{"formula": "hexagonal Li8SiO6 (octalithium silicate)", "sg": "P63cm", "xc": "r2SCAN", "remark": "signs depend on the cell's orientation", "Pockels tensor component r33 [pm/V]": 1.59, "Pockels tensor component r13 [pm/V]": -0.73, "Pockels tensor component r51 [pm/V]": -0.46}
{"formula": "HfSnSi2O7", "sg": "C2", "xc": "r2SCAN", "remark": "signs depend on the cell's orientation", "Pockels tensor component r41 [pm/V]": 11.7, "Pockels tensor component r61 [pm/V]": -9.80, "Pockels tensor component r22 [pm/V]": -5.91, "Pockels tensor component r43 [pm/V]": -2.44, "Pockels tensor component r32 [pm/V]": -2.32, "Pockels tensor component r12 [pm/V]": -2.29}
{"formula": "triclinic SbPS", "sg": "P1", "xc": "r2SCAN and r2SCAN+rVV10", "remark": "signs depend on the cell's orientation", "Pockels tensor component r42 [pm/V]": 0.37, "Pockels tensor component r12 [pm/V]": -0.31, "Pockels tensor component r32 [pm/V]": 0.18, "Pockels tensor component r61 [pm/V]": -0.18, "Pockels tensor component r23 [pm/V]": -0.16, "Pockels tensor component r51 [pm/V]": -0.07}
{"formula": "monoclinic Na2C2O4N8·3H2O", "sg": "C2", "xc": "r2SCAN", "remark": "signs depend on the cell's orientation", "Pockels tensor component r41 [pm/V]": 2.04, "Pockels tensor component r52 [pm/V]": 1.75, "Pockels tensor component r61 [pm/V]": -1.57, "Pockels tensor component r43 [pm/V]": -1.18, "Pockels tensor component r22 [pm/V]": 1.13, "Pockels tensor component r63 [pm/V]": 0.98}
{"formula": "kilchoanite (tricalcium disilicate)", "xc": "r2SCAN", "remark": "signs depend on the cell's orientation", "Pockels tensor component r33 [pm/V]": -0.70, "Pockels tensor component r23 [pm/V]": 0.46, "Pockels tensor component r42 [pm/V]": 0.42, "Pockels tensor component r13 [pm/V]": 0.06, "Pockels tensor component r51 [pm/V]": 0.02}
{"formula": "tetragonal HgZnS2", "sg": "P-4m2", "xc": "r2SCAN", "remark": "signs depend on the cell's orientation", "Pockels tensor component r51 [pm/V]": 11.2, "Pockels tensor component r13 [pm/V]": 4.65}
{"formula": "monoclinic InAl2Sb3", "sg": "Cc", "xc": "r2SCAN and r2SCAN+rVV10", "remark": "signs depend on the cell's orientation", "Pockels tensor component r51 [pm/V]": 1.60, "Pockels tensor component r13 [pm/V]": 1.56, "Pockels tensor component r53 [pm/V]": -0.10, "Pockels tensor component r31 [pm/V]": 0.01}
{"formula": "ZnInGaSe2S2", "sg": "P1", "xc": "r2SCAN", "remark": "signs depend on the cell's orientation", "Pockels tensor component r32 [pm/V]": -0.35, "Pockels tensor component r51 [pm/V]": 0.31, "Pockels tensor component r13 [pm/V]": 0.29, "Pockels tensor component r22 [pm/V]": -0.28, "Pockels tensor component r12 [pm/V]": 0.23, "Pockels tensor component r21 [pm/V]": 0.22}
{"formula": "monoclinic La3YSc4O12", "sg": "Pm", "xc": "r2SCAN", "remark": "signs depend on the cell's orientation", "Pockels tensor component r62 [pm/V]": 0.58, "Pockels tensor component r33 [pm/V]": 0.52, "Pockels tensor component r11 [pm/V]": -0.44, "Pockels tensor component r23 [pm/V]": -0.37, "Pockels tensor component r42 [pm/V]": 0.35, "Pockels tensor component r13 [pm/V]": -0.24}
{"formula": "trigonal KNaTeO3·3H2O", "sg": "P31c", "xc": "r2SCAN", "remark": "signs depend on the cell's orientation", "Pockels tensor component r13 [pm/V]": 1.05, "Pockels tensor component r33 [pm/V]": 0.93, "Pockels tensor component r51 [pm/V]": 0.87, "Pockels tensor component r11 [pm/V]": -0.04}
{"formula": "tetragonal Mg3Hg2Se5", "sg": "I-4m2", "xc": "r2SCAN and r2SCAN+rVV10", "remark": "signs depend on the cell's orientation", "Pockels tensor component r51 [pm/V]": 7.19, "Pockels tensor component r13 [pm/V]": 5.25}
{"formula": "MgHgS2", "sg": "R3m", "xc": "r2SCAN", "remark": "signs depend on the cell's orientation", "Pockels tensor component r22 [pm/V]": -8.18, "Pockels tensor component r51 [pm/V]": -3.57, "Pockels tensor component r33 [pm/V]": 3.21, "Pockels tensor component r13 [pm/V]": -3.07}